Computed values

PBEsol run on LaPdGaAl (R3m) finished: frequency of the lowest Γ-point optical mode (negative values denote imaginary frequencies) = 91.99 cm^-1
Stillinger-Weber (force field) run on CdZn4SSe4 (I-4m2) finished: frequency of the lowest Γ-point optical mode (negative values denote imaginary frequencies) = 56.55 cm^-1
PET-MAD-S 1.6 (machine-learned potential) run on CsIF6 (R-3) finished: frequency of the lowest Γ-point optical mode (negative values denote imaginary frequencies) = -25.67 cm^-1
PET-OMat-S (machine-learned potential) run on Pd8AuIn2 (Immm) finished: frequency of the lowest Γ-point optical mode (negative values denote imaginary frequencies) = 48.11 cm^-1
MACE-MPA-0 (machine-learned potential) run on Zr4TiZn (P4/mmm) (remark: doubtful: it relaxed to a cell whose proportions differ from the given one's by over 8%) finished: frequency of the lowest Γ-point optical mode (negative values denote imaginary frequencies) = 77.43 cm^-1
PET-MAD-S 1.6 (machine-learned potential) run on Li2RaSnSe4 (I-42m) finished: frequency of the lowest Γ-point optical mode (negative values denote imaginary frequencies) = 52.86 cm^-1
rVV10 run on PtNb2S4Se2 (C2/m) finished: frequency of the lowest Γ-point optical mode (negative values denote imaginary frequencies) = 61.38 cm^-1
PET-OMat-S (machine-learned potential) run on Pt6Cu5Sb (Immm) finished: frequency of the lowest Γ-point optical mode (negative values denote imaginary frequencies) = 61.31 cm^-1
PET-OMat-S (machine-learned potential) run on MnCo2 (Cmcm) finished: frequency of the lowest Γ-point optical mode (negative values denote imaginary frequencies) = 133.0 cm^-1
MACE-MPA-0 (machine-learned potential) run on Ag6TeO6 (R-3) finished: frequency of the lowest Γ-point optical mode (negative values denote imaginary frequencies) = 37.57 cm^-1
SevenNet-l3i5 (machine-learned potential) run on SrCa5Mg4 (P4/mmm) finished: frequency of the lowest Γ-point optical mode (negative values denote imaginary frequencies) = 38.97 cm^-1
PET-OMAD-S (machine-learned potential) run on Sc3SiN (P4/mbm) finished: frequency of the lowest Γ-point optical mode (negative values denote imaginary frequencies) = 126.2 cm^-1
PET-MAD-S 1.6 (machine-learned potential) run on Ca2Pt2GaSn3 (Cm) finished: frequency of the lowest Γ-point optical mode (negative values denote imaginary frequencies) = 60.57 cm^-1
PET-OMat-S (machine-learned potential) run on HfMn2P2 (I4/mmm) finished: frequency of the lowest Γ-point optical mode (negative values denote imaginary frequencies) = 103.1 cm^-1
PET-OMat-S (machine-learned potential) run on BaLa2Co (R-3m) finished: frequency of the lowest Γ-point optical mode (negative values denote imaginary frequencies) = 24.82 cm^-1
PBEsol run on VCo2Ga3 (P4/mmm) finished: frequency of the lowest Γ-point optical mode (negative values denote imaginary frequencies) = 117.7 cm^-1
PBEsol run on NbW4Mo2 (Fmm2) finished: frequency of the lowest Γ-point optical mode (negative values denote imaginary frequencies) = 51.93 cm^-1
PBEsol run on CsLiMgS2 (I-4m2) finished: frequency of the lowest Γ-point optical mode (negative values denote imaginary frequencies) = 60.35 cm^-1
rVV10 run on TaSn3S6Se2 (Pm) finished: frequency of the lowest Γ-point optical mode (negative values denote imaginary frequencies) = 35.05 cm^-1
PBEsol run on CaNi4Si2 (P4_2/mnm) finished: frequency of the lowest Γ-point optical mode (negative values denote imaginary frequencies) = 132.8 cm^-1
PBEsol run on Ru4NiAl5 (P4/mmm) finished: frequency of the lowest Γ-point optical mode (negative values denote imaginary frequencies) = 84.62 cm^-1
r2SCAN run on SrRu2O6 (P6_3/mcm) finished: frequency of the lowest Γ-point optical mode (negative values denote imaginary frequencies) = 56.80 cm^-1
PBEsol run on CaZr5N6 (C2/m) finished: frequency of the lowest Γ-point optical mode (negative values denote imaginary frequencies) = 155.4 cm^-1
PBEsol run on Sc5Se4S (Immm) finished: frequency of the lowest Γ-point optical mode (negative values denote imaginary frequencies) = 66.54 cm^-1
PBEsol run on Au3SbBi2 (Cmcm) finished: frequency of the lowest Γ-point optical mode (negative values denote imaginary frequencies) = 44.72 cm^-1
PBEsol run on CaPd4Ge2 (P4_2/mnm) finished: frequency of the lowest Γ-point optical mode (negative values denote imaginary frequencies) = 83.67 cm^-1
PET-OMat-S (machine-learned potential) run on Ni2CuAl2 (R3m) finished: frequency of the lowest Γ-point optical mode (negative values denote imaginary frequencies) = 82.87 cm^-1
MACE-MPA-0 (machine-learned potential) run on CrRh5 (P-62m) finished: frequency of the lowest Γ-point optical mode (negative values denote imaginary frequencies) = 144.6 cm^-1
PBEsol run on ScPd5Zn4 (P4/mmm) finished: frequency of the lowest Γ-point optical mode (negative values denote imaginary frequencies) = 58.01 cm^-1
PET-OMat-S (machine-learned potential) run on HfTiCu (I4mm) finished: frequency of the lowest Γ-point optical mode (negative values denote imaginary frequencies) = 132.9 cm^-1
MACE-MPA-0 (machine-learned potential) run on Mo2IrNiGe2 (P-4m2) finished: frequency of the lowest Γ-point optical mode (negative values denote imaginary frequencies) = 52.20 cm^-1
PBEsol run on Sc4AsS3 (I4/mmm) finished: frequency of the lowest Γ-point optical mode (negative values denote imaginary frequencies) = 111.3 cm^-1